When MnNi₂Pt₃ in Cmmm is calculated with r²SCAN, the net magnetic moment μ is 0.40 Bohr magnetons per atom.
When O₅Ti₃ in P1 is calculated with r2SCAN+U, the net magnetic moment μ is 0.00 Bohr magnetons per atom.
When O₆PbPuSr₂ in P2₁/c is calculated with r2SCAN+U, the net magnetic moment μ is 0.00 Bohr magnetons per atom.
When CoF₆LiTl in P4₂nm is calculated with r2SCAN+U, the net magnetic moment μ is 0.00 Bohr magnetons per atom.
When K2RuBr4Cl2 in C2/m is calculated with r2SCAN+rVV10, the net magnetic moment μ is 0.00 Bohr magnetons per atom.
When Co₄SnU in F4̄3m is calculated with r²SCAN, the net magnetic moment μ is 0.66 Bohr magnetons per atom.
When Ag₄Ge₂MnS₇ in Cc is calculated with r²SCAN, the net magnetic moment μ is 0.00 Bohr magnetons per atom.
We ran r2SCAN+rVV10 on MnScSn₂Te₅ in Cmc2₁ and found that its net magnetic moment μ is 0.49 Bohr magnetons per atom.
We ran r2SCAN+U on B₃LaNiO₇ in Cmme and found that its net magnetic moment μ is 0.00 Bohr magnetons per atom.
We ran r²SCAN on BaNi2Ir in R3m and found that its net magnetic moment μ is 0.18 Bohr magnetons per atom.
We ran r²SCAN on Li₄NaPa₃Se₈ in R3̄m and found that its net magnetic moment μ is 0.25 Bohr magnetons per atom.
We ran r²SCAN on Hf4FeNi in I422 and found that its net magnetic moment μ is 0.00 Bohr magnetons per atom.
When La₃Mg₂Sc in Cmmm is calculated with r²SCAN, the net magnetic moment μ is 0.04 Bohr magnetons per atom.
We ran r²SCAN on CrNi₉Zn₂ in P4/mmm and found that its net magnetic moment μ is 0.08 Bohr magnetons per atom.
When Sc3FePd12 in P4/mmm is calculated with r²SCAN, the net magnetic moment μ is 0.00 Bohr magnetons per atom.
When La12Mn3Al4Se28 in P1 is calculated with r2SCAN+rVV10, the net magnetic moment μ is 0.06 Bohr magnetons per atom.
We ran r2SCAN+rVV10 on CsK₃Te₆U₂ in C2/m and found that its net magnetic moment μ is 0.33 Bohr magnetons per atom.
When CoFeHf₂ in P4/mmm is calculated with r²SCAN, the net magnetic moment μ is 0.29 Bohr magnetons per atom.
We ran r²SCAN on CoFeLaSi₂ in I4̄m2 and found that its net magnetic moment μ is 0.00 Bohr magnetons per atom.
When Na₂Mn₂(C₂O₄)₃·2H₂O in P2₁/c is calculated with r2SCAN+U+rVV10, the net magnetic moment μ is 0.00 Bohr magnetons per atom.
When Cl₄F₂K₂Ta in C2/m is calculated with r2SCAN+rVV10, the net magnetic moment μ is 0.00 Bohr magnetons per atom.
When Pt₅TaTi₄ in P4/mmm is calculated with r²SCAN, the net magnetic moment μ is 0.00 Bohr magnetons per atom.
We ran r²SCAN on C₃Cr₂Lu₂ in C2/m and found that its net magnetic moment μ is 0.00 Bohr magnetons per atom.
We ran r2SCAN+U on Ge₃Mn₃O₁₅Sr₄ in P6₃/m and found that its net magnetic moment μ is 0.44 Bohr magnetons per atom.